conversion of [TaO(OH)₄(H₂O)]⁻ by C₃H₆O₃ into [Ta(C₃H₄O₃)(OH)₄]⁻ plus 2 H₂O in aqueous solution, ligand, in any protonation state: L-lactate | r2SCAN-D4/SMD//B3LYP-D4 with 12 explicit outer waters (remark: not checked against measurements, and ωB97M-V/SMD's mean absolute error on binding constants is 2.5 log units) | common logarithm of the reaction equilibrium constant at 25 °C 10.1
reaction [WO₂(OH)₂(H₂O)₂] + C₂H₄O₂ ⇌ [WO₂(C₂H₃O₂)(OH)(H₂O)₂] + H₂O in aqueous solution, ligand, in any protonation state: acetate | r2SCAN-D4/SMD//B3LYP-D4 with 12 explicit outer waters (remark: not checked against measurements, and ωB97M-V/SMD's mean absolute error on binding constants is 2.5 log units) | common logarithm of the reaction equilibrium constant at 25 °C 1.2
exchange equilibrium [TiO(OH)₄]^2- + C₆H₆O₃ <=> [TiO(C₆H₅O₃)(OH)₃]^2- + H₂O in aqueous medium, ligand, in any protonation state: maltolate | ωB97M-V/SMD//B3LYP-D4 with 12 explicit outer waters (remark: not checked against measurements, and ωB97M-V/SMD's mean absolute error on binding constants is 2.5 log units) | common logarithm of the reaction equilibrium constant at 25 °C 5.9 | standard Gibbs free energy of reaction at 25 °C -33.7 kJ/mol
aqueous-phase association [Ge(OH)₄] + C₆H₆O ⇌ [Ge(C₆H₅O)(OH)₃(H₂O)], ligand, in any protonation state: phenolate | LC-ωPBE-D3(BJ)/SMD//B3LYP-D4 with no outer waters (remark: not checked against measurements, and ωB97M-V/SMD's mean absolute error on binding constants is 9.3 log units) | common logarithm of the reaction equilibrium constant at 25 °C -7.7
the aqueous equilibrium [WO4]²⁻ + C6H6O3 ⇌ [WO3(C6H5O3)(OH)]²⁻, ligand, in any protonation state: maltolate | PBE0-D3(BJ)/SMD//B3LYP-D4 with 12 explicit outer waters (remark: not checked against measurements, and ωB97M-V/SMD's mean absolute error on binding constants is 2.5 log units) | common logarithm of the reaction equilibrium constant at 25 °C -0.8
reaction [Sb(C₂H₄NO₂)(OH)₂(H₂O)] + C₂H₅NO₂ ⇌ [Sb(C₂H₄NO₂)₂(OH)(H₂O)] + H₂O in aqueous solution, ligand, in any protonation state: glycinate | ωB97M-V/SMD//B3LYP-D4 with 12 explicit outer waters (remark: not checked against measurements, and ωB97M-V/SMD's mean absolute error on binding constants is 2.5 log units; a species may have a lower form) | common logarithm of the reaction equilibrium constant at 25 °C 1.9 | standard Gibbs free energy of reaction at 25 °C -11.1 kJ/mol
ligand exchange [Ru(OH)₄(H₂O)₂] + C₂H₈O₇P₂ → [Ru(C₂H₅O₇P₂)(OH)(H₂O)₂] + 3 H₂O in water, ligand, in any protonation state: 1-hydroxyethane-1,1-diphosphonate | ωB97M-V/SMD//B3LYP-D4 with no outer waters (remark: not checked against measurements, and ωB97M-V/SMD's mean absolute error on binding constants is 9.3 log units) | common logarithm of the reaction equilibrium constant at 25 °C 17.6 | standard Gibbs free energy of reaction at 25 °C -100.7 kJ/mol
the aqueous equilibrium [Si(C3H2O4)(OH)4]²⁻ + C3H4O4 ⇌ [Si(C3H2O4)2(OH)2]²⁻ + 2 H2O, ligand, in any protonation state: malonate | PBE0-D3(BJ)/SMD//B3LYP-D4 with no outer waters (remark: not checked against measurements, and ωB97M-V/SMD's mean absolute error on binding constants is 9.3 log units) | common logarithm of the reaction equilibrium constant at 25 °C 6.2